{"compound": "the gas-phase reaction Sb(OMe)3 → SbH(OMe)2 + HCHO", "method": "transition-state theory on CCSD(T)//PBE0-D3(BJ)", "remark": "not checked against measurements", "log10 of the high-pressure-limit unimolecular rate constant k∞ in s⁻¹ at 200 °C": -9.2, "log10 of the high-pressure-limit unimolecular rate constant k∞ in s⁻¹ at 300 °C": -5.3, "log10 of the high-pressure-limit unimolecular rate constant k∞ in s⁻¹ at 400 °C": -2.6}
{"compound": "gas-phase reaction SiH3(NHtBu) → SiH2 + tBuNH2", "method": "transition-state theory on ωB97M(2)//PBE0-D3(BJ)", "remark": "not checked against measurements", "log10 of the high-pressure-limit unimolecular rate constant k∞ in s⁻¹ at 200 °C": -19.1, "log10 of the high-pressure-limit unimolecular rate constant k∞ in s⁻¹ at 300 °C": -13.4, "log10 of the high-pressure-limit unimolecular rate constant k∞ in s⁻¹ at 400 °C": -9.5}
{"compound": "gas-phase reaction SnCl3(NMe2) → SnHCl3 + MeN=CH2", "method": "transition-state theory on CCSD(T)//PBE0-D3(BJ)", "remark": "not checked against measurements", "log10 of the high-pressure-limit unimolecular rate constant k∞ in s⁻¹ at 200 °C": -14.6, "log10 of the high-pressure-limit unimolecular rate constant k∞ in s⁻¹ at 300 °C": -9.7, "log10 of the high-pressure-limit unimolecular rate constant k∞ in s⁻¹ at 400 °C": -6.3}
{"compound": "gas-phase reaction SiCl3(StBu) → SiCl3(SH) + Me2C=CH2", "method": "transition-state theory on PBE0-D3(BJ)", "remark": "not checked against measurements", "log10 of the high-pressure-limit unimolecular rate constant k∞ in s⁻¹ at 200 °C": -4.9, "log10 of the high-pressure-limit unimolecular rate constant k∞ in s⁻¹ at 300 °C": -1.5, "log10 of the high-pressure-limit unimolecular rate constant k∞ in s⁻¹ at 400 °C": 0.8}